r²SCAN+rVV10 run on CF2 adsorbate on a clean amorphous HfO2 substrate, adsorbed without dissociation, 0.84/nm² (remark: one small patch, and a learned potential made the glass; at best metastable, as a reacted form is lower in r2SCAN+rVV10) finished: shortest interfacial C-Hf bond, adsorbate C to substrate Hf = 2.40 Å, shortest interfacial C-O bond, adsorbate C to substrate O = 1.44 Å, largest C-F bond length change, adsorbed minus free molecule = 0.082 Å
rev-vdW-DF2 run on Hf/N-terminated HfN(100) with adsorbed cyclo-CH2CH2CH2CHCH finished: nearest-neighbour C_ads–Hf_surf distance = 2.31 Å, maximum C-C bond length within the adsorbate = 1.60 Å